## monoclinic TlAg2PdBr8 [P2/m]
r²SCAN+rVV10 results
calculated band gap including spin-orbit coupling: 0.00 eV

## monoclinic C16H12Cl2N2S3 [C2/c]
r²SCAN+rVV10 results
m*h,∥c: 1.1 mₑ
m*h,b: 15 mₑ

## FeSbF4 [C2/m]
r²SCAN+U results
Fe 3d electron count per atom (filled states): 6.1
mean energy of the filled iron 3d states measured from the valence band edge: -4.42 eV
Sb 5s electron count per atom (filled states): 1.7
mean energy of the filled antimony 5s states measured from the valence band edge: -8.74 eV
Sb 5p electron count per atom (filled states): 1.8
mean energy of the filled antimony 5p states measured from the valence band edge: -4.59 eV

## triclinic C24H20Br2N2O4 [P-1]
r²SCAN+rVV10 results
C44: 7.1 GPa
C55: 10.7 GPa
C66: 6.5 GPa
C14: -0.4 GPa
C15: 2.7 GPa
C16: -0.4 GPa

## tetragonal Sn4BiSb5 [I4/mmm]
r²SCAN+rVV10 results
unscreened free-carrier plasma energy ħω_p: 7.89 eV
smallest eigenvalue of the unscreened plasma frequency tensor: 7.79 eV
lowest plasmon frequency: 5.06 eV
plasmonic quality factor −ε1/ε2 at 633 nm: 1.8
solar absorptance at zero transmittance: 14 %
T_lum (film thickness 10 nm): 14 %

## tetragonal Ti5NbFe4 [P4/mmm]
r2SCAN meta-GGA results
lightness in the CIE L*a*b* color space: 81
color coordinate a*: 0.00
b* value: 0.00
CIELAB chroma C*: 0.00

## Cs5HI4 [I4]
r²SCAN+rVV10 results
average QTAIM charge of Cs: 0.81 e
average QTAIM charge of H: -0.78 e
average QTAIM charge of I: -0.81 e

## orthorhombic Y3Mg2Pd2 [Cmmm]
r2SCAN meta-GGA results
Drude plasma frequency: 3.43 eV
r.m.s. Fermi speed: 4.37 ×10⁵ m/s
ρλ: 19.9 ×10⁻¹⁶ Ω m²
minimum plasma energy ħω_p: 2.92 eV
ħω_p (max): 3.87 eV
product of bulk resistivity and mean free path (ρ0λ) along the optimal axis: 15.7 ×10⁻¹⁶ Ω m²